crystal	case	functional	remark	result
F on O's site in amorphous InGaZnO4 of low density (5.24 g/cm³)	at an O site originally bonded to Ga at 1.81 Å, Ga at 1.86 Å, Zn at 2.00 Å	HSE06	a learned potential made the glass; not checked against measurements; one site in one model	reaction energy for filling the oxygen vacancy with ½F2 (charge state 0 → +1, Fermi level at the CBM, negative if favorable) -4.38 eV; reaction energy for filling the oxygen vacancy with ½F2 (charge state +2 → +1, Fermi level at the CBM, negative if favorable) -5.60 eV
fluorine incorporated in place of oxygen in an amorphous oxide of In, Ga and Zn in the atomic ratio 2:1:2	O site with Zn–O = 1.97 Å and In–O = 2.04, 2.09 Å before defect formation	r2SCAN	a learned potential made the glass; not checked against measurements; one site in one model	reaction energy for filling the oxygen vacancy with ½F2 (charge state 0 → +1, Fermi level at the CBM, negative if favorable) -5.09 eV; reaction energy for filling the oxygen vacancy with ½F2 (charge state +2 → +1, Fermi level at the CBM, negative if favorable) -5.03 eV
Cl on O's site in amorphous In-Ga-Zn oxide (In:Ga:Zn = 1:2:1)	at an O site originally bonded to Ga at 1.84 Å, Ga at 1.93 Å, In at 2.10 Å, Zn at 2.30 Å	r2SCAN	a learned potential made the glass; not checked against measurements; one site in one model; includes a lasting rearrangement of the glass	reaction energy for filling the oxygen vacancy with ½Cl2 (charge state 0 → +1, Fermi level at the CBM, negative if favorable) -1.42 eV; reaction energy for filling the oxygen vacancy with ½Cl2 (charge state +2 → +1, Fermi level at the CBM, negative if favorable) -1.65 eV
one Cl atom replacing one O atom in amorphous In-Zn oxide (In:Zn atomic ratio 1:2)	mean of the values at the individual sites	HISS	a learned potential made the glass; not checked against measurements; the sites that gave a value needn't be typical	reaction energy for filling the oxygen vacancy with ½Cl2 (charge state 0 → +1, Fermi level at the CBM, negative if favorable) -1.67 eV; reaction energy for filling the oxygen vacancy with ½Cl2 (charge state +2 → +1, Fermi level at the CBM, negative if favorable) -2.29 eV
fluorine incorporated in place of oxygen in an amorphous oxide of In, Ga and Zn in the atomic ratio 2:1:1	O site, originally CN = 3 with r(O–Ga) = 1.83, 1.88 Å and r(O–In) = 2.12 Å	r2SCAN	a learned potential made the glass; not checked against measurements; one site in one model	reaction energy for filling the oxygen vacancy with ½F2 (charge state 0 → +1, Fermi level at the CBM, negative if favorable) -4.69 eV; reaction energy for filling the oxygen vacancy with ½F2 (charge state +2 → +1, Fermi level at the CBM, negative if favorable) -3.82 eV
O-site N dopant in a-Ga2O3	in place of an O atom that was bonded to four Ga atoms at 1.86, 1.94, 2.05 and 2.08 Å	DD-PBE0	a learned potential made the glass; not checked against measurements, and a related check on crystals missed; one site in one model	reaction energy for filling the oxygen vacancy with ½N2 (charge state 0 → -1, Fermi level at the CBM, negative if favorable) -1.20 eV; reaction energy for filling the oxygen vacancy with ½N2 (charge state +2 → -1, Fermi level at the CBM, negative if favorable) -3.33 eV
N on O's site in amorphous In-Ga-Zn oxide (In:Ga:Zn = 4:1:1)	at an O site originally bonded to Zn at 2.02 Å, In at 2.16 Å, In at 2.16 Å, In at 2.39 Å	DD-PBE0	a learned potential made the glass; not checked against measurements, and a related check on crystals missed; one site in one model	reaction energy for filling the oxygen vacancy with ½N2 (charge state 0 → -1, Fermi level at the CBM, negative if favorable) 0.30 eV; reaction energy for filling the oxygen vacancy with ½N2 (charge state +2 → -1, Fermi level at the CBM, negative if favorable) 0.15 eV